Computed values

formula & system & method & remark & bond length Ga-O [Å] & bond length Ga-C [Å] & shortest bond length Ga-O (to the surface) [Å] & longest bond length Ga-O (to the surface) [Å] & height above the adsorbate-free surface's top heavy atom [Å] \\
\hline
hydroxylated bixbyite In$_{2}$O$_{3}$(111) substrate with 3.4 × 10¹⁴ bridging OH groups/cm² & Ga atom (in C2H6GaO; bonded to O and C, and to 2 O of the surface) of the adsorbed product of the step O-GaEt2* + H2O → O-GaEt(OH)* + C2H6 (earlier: GaEt3 binds at O-H and loses Et as C2H6), θ = 0.56 nm⁻² & r2SCAN+rVV10 & the product may have lower forms & 1.86 & 1.95 & 1.87 & 1.93 & 1.4 \\